First-principles data

formula, case, method, remark, result
clean Ru(0001) surface, "C atom (in C8H10O2Ru; bonded to 3 H and C; one of 2 alike) of the adsorbed product of the step Ru(dmbd)(CO)3 → Ru(dmbd)(CO)2* + CO* (dmbd = 2,3-dimethylbutadiene), surface concentration Γ = 0.99 nm⁻²", r²SCAN ΔSCF on r²SCAN+rVV10 geometries, "not checked against measurements; the product may have lower forms; a charge-transfer final state, so the main line may lie higher", "core-level C 1s binding-energy shift (relative to C bonded to 3 H and C in gaseous Ru(dmbd)(CO)3, after adding the adsorbate-free surface's work function) -1.34 eV; final-state (screening) part of the C 1s shift (relative to C bonded to 3 H and C in gaseous Ru(dmbd)(CO)3, after adding the adsorbate-free surface's work function) -1.50 eV"
α-cristobalite SiO2(101) surface with 4.9 single silanol groups per nm², "C atom (in C3H9OSi; bonded to 3 H and Si; one of 2 alike) of the adsorbed product of the step O-SiMe3* + H2O2 → O-SiMe2(OMe)* + H2O (earlier: SiMe3(NMe2) binds at O-H and loses NMe2 as HNMe2), surface concentration Γ = 0.61 nm⁻²", HSE06 ΔSCF on r²SCAN+rVV10 geometries, not checked against measurements; the product may have lower forms, core-level C 1s binding-energy shift (relative to C bonded to 3 H and Si in gaseous SiMe3(NMe2)) 0.19 eV
clean Mo(110) surface, "C atom (bonded to 2 H and C, and to 2 Mo of the surface) of intact adsorbed C2H4, surface concentration Γ = 0.89 nm⁻²", r²SCAN ΔSCF on r²SCAN+rVV10 geometries, "not checked against measurements; at best metastable, as a reacted form is lower", "core-level C 1s binding-energy shift (relative to C bonded to 2 H and C in gaseous C2H4, after adding the adsorbate-free surface's work function) -2.25 eV; initial-state part of the C 1s shift (relative to C bonded to 2 H and C in gaseous C2H4, after adding the adsorbate-free surface's work function) 1.33 eV; final-state (screening) part of the C 1s shift (relative to C bonded to 2 H and C in gaseous C2H4, after adding the adsorbate-free surface's work function) -3.58 eV"
clean α-Al2O3(0001), "C atom (in C2H5; bonded to 3 H and C) of reacted ZnEt2 (split into C2H5Zn (on O) and C2H5 (on Al)), surface concentration Γ = 0.73 nm⁻²", HSE06 ΔSCF on r²SCAN+rVV10 geometries, not checked against measurements; other products may be lower, core-level C 1s binding-energy shift (relative to C bonded to 3 H and C in gaseous ZnEt2) -1.42 eV